Compound, Space group, System, Functional, Remark, Result, experiment
La3Pt2O7, I4/mmm, on the lattice of La3Ni2O7, DFT-PBEsol, -, DOS near EF (about ±0.4 eV) 0.145 states/eV per atom, -
magnesium gold aluminum silicide Mg4Au8Al3Si, "Pm-3m, cubic", -, r2SCAN+rVV10, -, DOS near EF (about ±0.4 eV) 0.272 states/eV per atom, -
Ba3Sr3Zn2CdIn3, Imm2, -, hybrid DFT (HSE06), -, DOS near EF (about ±0.4 eV) 0.651 states/eV per atom, -
tantalum manganese selenide TaMnSe5, "P2_1/m, monoclinic", +1.5% uniaxial strain along [010], hybrid DFT (HSE06), not the ground state, DOS near EF (about ±0.4 eV) 0.172 states/eV per atom; spin polarisation of the electronic states near the Fermi level 69.03 %; largest local magnetic moment (spin contribution) 4.092 μ_B, -
Ir-Mn compound IrMn, "P4/mmm, tetragonal", +1.2% shear strain between [110] and [001], WC, -, DOS near EF (about ±0.4 eV) 0.973 states/eV per atom; largest local magnetic moment (spin contribution) 1.954 μ_B, -
Mg-Ir-Ag-In compound MgIrAgIn, "F-43m, cubic", -, MS-PBEl, -, DOS near EF (about ±0.4 eV) 0.391 states/eV per atom, -
Ti2FeIr2CuGa2, "I-4, tetragonal", -, optPBE-vdW, -, DOS near EF (about ±0.4 eV) 0.403 states/eV per atom, -
Pt3O4, Pm-3n, -, WC, -, DOS near EF (about ±0.4 eV) 0.687 states/eV per atom, -
ReSnTeS2Se, "Cm, monoclinic", "+3% biaxial strain in the (010) plane, other dimensions held", vdW-DF, -, DOS near EF (about ±0.4 eV) 0.406 states/eV per atom, -
yttrium titanium nitride Y5Ti3N8, "R-3m, rhombohedral", "+1.6% uniaxial strain along [1-100], other dimensions held", N12, -, DOS near EF (about ±0.4 eV) 0.291 states/eV per atom; elastic strain energy 3.356 meV per atom; stress along the uniaxial loading direction (positive for tension) 5.812 GPa, -
manganese silicide Mn3Si4, "I4/mmm, tetragonal", no spin, WC, -, DOS near EF (about ±0.4 eV) 0.629 states/eV per atom, -
WSe2 (tungsten diselenide), "Pmn2_1, orthorhombic", at 8 GPa, r2SCAN+rVV10, -, DOS near EF (about ±0.4 eV) 0.249 states/eV per atom; relative enthalpy ΔH vs. the P-6m2 polymorph 13.60 meV per atom, -
SnAu2H8, P-1, +1.6% uniaxial strain along [100], rev-vdW-DF2, "doubtful: the average over energy may be far from the value at the Fermi level itself, and can even change the other way", DOS near EF (about ±0.4 eV) 0.057 states/eV per atom, -
Mn-Fe-Pt-Ni compound MnFePtNi, "Pmmm, orthorhombic", at 4.5 GPa, DFT (LDA), -, DOS near EF (about ±0.4 eV) 1.099 states/eV per atom; largest local magnetic moment (spin contribution) 2.806 μ_B, -
molybdenum indium gallium oxide Mo2InGaO8, "Imm2, orthorhombic", -, LAK, -, DOS near EF (about ±0.4 eV) 0.204 states/eV per atom; spin polarisation of the electronic states near the Fermi level 92.54 %; largest local magnetic moment (spin contribution) 1.283 μ_B, -
SiW2AlC2, "P6_3/mmc, hexagonal", -, DFT-PBEsol, -, DOS near EF (about ±0.4 eV) 0.409 states/eV per atom, -
Cr-Pt compound CrPt, "P4/mmm, tetragonal", -, SCAN, -, DOS near EF (about ±0.4 eV) 0.780 states/eV per atom; largest local magnetic moment (spin contribution) 2.331 μ_B, "CrPt (CuAu (L1_0) type, P4/mmm): ordered moment 2.24 μB (for Cr, 298 K, neutron diffraction)"
GeSe2 (germanium diselenide), "Pbcn, orthorhombic", -, DFT (LDA), -, DOS near EF (about ±0.4 eV) 0.170 states/eV per atom, -
Ru-Cu-Al compound Ru2Cu7Al3, "I-4m2, tetragonal", +3% biaxial strain in the (001) plane, DFT-PBEsol, -, DOS near EF (about ±0.4 eV) 0.447 states/eV per atom; largest local magnetic moment (spin contribution) 0.000 μ_B; elastic strain energy 3.284 meV per atom; avg. in-plane stress (+ = tension) 1.315 GPa, -
NbMoSeTe3, "P-6m2, hexagonal", -, LAK, -, DOS near EF (about ±0.4 eV) 0.525 states/eV per atom, -
NTe, Cmcm, started as Cmcm, DFT (r2SCAN), -, DOS near EF (about ±0.4 eV) 0.213 states/eV per atom, -
hafnium tin platinum sulfide HfSnPt2S8, "P2/m, monoclinic", -, revTPSS, -, DOS near EF (about ±0.4 eV) 0.220 states/eV per atom, -
Ti-Ni-Al compound TiNiAl6, "C2, monoclinic", -, BLYP, -, DOS near EF (about ±0.4 eV) 0.412 states/eV per atom, -
ruthenium iridium oxide RuIrO4, "Pmn2_1, orthorhombic", +1.2% biaxial strain in the (001) plane, MS1, "doubtful: the average over energy may be far from the value at the Fermi level itself, and can even change the other way", DOS near EF (about ±0.4 eV) 0.436 states/eV per atom, -